Ta₂ZrV₂N₅ (P3m1) was studied in r2SCAN, where its room-temperature resistivity equals 33 μΩ cm.
Within r²SCAN+D3(BJ), Sr2BiTaO6 (C2/m) is found to have an effective mass of electrons of 0.50 m0.
TaNbP₂ (Pmm2) (-1.5% biaxial strain parallel to (010)) was studied in r2SCAN, where its lattice constant a equals 3.281 angstrom, its cell length b equals 3.372 angstrom, its unit-cell parameter c equals 11.26 angstrom, its theoretical density equals 8.954 g/cm³, its mean NN distance equals 2.515 angstrom and its shortest center-to-vertex distance in the Ta coordination polyhedron equals 2.502 angstrom.
HfW₂ZrSi₄ (Pm) was studied in PBEsol, where its V/N equals 15 Å^3/atom.
Within MACE-MPA-0 (machine-learned potential), ScTiFe₃Re (R3m) (remark: not the ground state) is found to have a V/N of 14 Å^3/atom.
Pb₃CdSe₄ (C2/m) was studied in r2SCAN, where its enthalpy of formation equals -0.7 eV atom⁻¹.
K2BeGeTe4 (I-4) (+3% biaxial strain in the (001) plane, other dimensions held) was studied in PBEsol, where its static εr equals 17.
Within r2SCAN, HgSb2Se2Cl2 (C2/m) (+2.4% biaxial strain in the (001) plane, other dimensions held) is found to have an E_strained − E_unstrained of 4.705 meV atom⁻¹ and an avg. in-plane stress (+ = tension) of 0.985 GPa.